Within r2SCAN with HSE06 band edges, a Ge-for-Sn substitution in rutile SnO2 is found to have a zero-phonon transition energy for electron capture by the q = +1 defect of 2.49 eV, a relaxation energy E_rel (electron capture, initial charge +1) of 0.91 eV, an average phonon energy ⟨ħω⟩ for electron trapping at a defect of charge +1 of 55 meV, a Huang–Rhys factor (lower bound) for electron capture in the +1 charge state of 16.6, a classical barrier for nonradiative electron capture in the +1 charge state of 0.69 eV and a PL peak position for radiative electron capture by the +1 charge state of 1.58 eV.
Within r2SCAN, the (01-12) surface of HoMo6Se8 (R-3) (ending in Se over Se and Mo) is found to have an isotropic surface stress f (tensile positive) of 1.0 N/m.